Simulation summary

When the Ca-Pd-Ga compound Ca2Pd3Ga5 (space group Ibam, No. 72) is calculated with r2SCAN meta-GGA, the mean atoms-in-molecules (AIM) basin volume for Ca is 13.9 Å³, the mean atoms-in-molecules (AIM) basin volume for Pd is 22.4 Å³ and the mean atoms-in-molecules (AIM) basin volume for Ga is 18.4 Å³. When the thallium silver copper chloride Tl2AgCuCl5 (space group Cmc21, No. 36) is calculated with r2SCAN+U+rVV10, the shortest Cu–Cl distance is 2.25 Å, the shortest Ag–Cl distance is 2.63 Å and the shortest Tl–Cl distance is 3.05 Å.